- monoclinic AgAlTeSe (Pm): PBEsol+D3(BJ) (remark: doubtful: it includes the strain energy of another functional's geometry) energy of mixing from AgAlTe2 and AgAlSe2 in the Pmn21 structure 14.92 meV/atom